Calculated properties

Within GGA-PBEsol, Fe_{Mn} in MnS (space group R-3m) (1 of 14 replaced) is found to have a total magnetic moment per cell of 1 Bohr magnetons and a maximum spin magnetic moment on a single atom of 3.925 Bohr magnetons. Within GGA-PBE, the (001) surface of MnP-type NiSi (space group Pnma) (14.1 Å film) is found to have a N(E) within ~0.2 eV of E_F of 0.431 states/eV per atom. Within GGA-PBE, the (110) facet of L21 InCu2Lu (4.6 Å thick layer) is found to have a mean NN distance of 2.765 Å, a slab thickness between the outermost nuclei of 2.614 Å and a minimum atomic pair distance r_min of 2.753 Å. The (110) facet of B1 AlN (21.5 Å thick layer) was studied in LAK (remark: doubtful: it includes the strain energy of another functional's geometry), where its surface energy σ equals 3.43 J m⁻².